Task: estimate the r2SCAN+D3(BJ) result for V$_{3}$C (Pmmn).
Answer: mean atomic volume 11.3 Å³ per atom

Task: estimate the HSEsol result for CsAuClF$_{2}$ (100) (C2/m) (9.4 Å film).
Answer: IP 6.76 eV